Computed values

a mean-field microkinetic model on rev-vdW-DF2 (worse than guessing on published processes) gives thermal Ir ALD on Ir(111) with CpIr(C2H4)2 as the precursor and O3 as the co-reactant (doses: 10 Pa for 2 s then 100 Pa for 10 s, with 5 s purges) (remark: this model missed its lab check; the model has no sink for the precursor's carbon, so any that stays limits growth; saturation is unsure, as dense layers rebuild the surface; self-limited growth) a net Ir growth per cycle (300 °C) of 0.85 atoms/nm² and a net Ir growth per cycle (400 °C) of 0.60 atoms/nm².